W(110) (clean surface), surface W atom (bonded to 10 W, and to N of the adsorbate; level with the adsorbate-free surface's top heavy atom) beside the adsorbed product of the step aniline → NHPh* + H* (aniline dissociates at a bond to H), surface concentration Γ = 0.88 nm⁻²
functional: r²SCAN on r²SCAN+rVV10 geometries
remark: the product may have lower forms
atoms-in-molecules (AIM) charge on W in the ground state: 0.29 e
Bader charge of W with the core hole (hole charge included): -0.28 e

one W atom on suspended single-layer 1H-WS2 with a pair of neighbouring V_S in the upper face, adatom arriving from the upper side, at its relaxed position
functional: r²SCAN+rVV10
Bader charge on the W atom: 0.44 e
local magnetic moment on the W atom from Hirshfeld partitioning: 0.00 μB
total magnetisation: 0 μB
closest W-W contact: 2.38 Å
d_min(W–S): 2.43 Å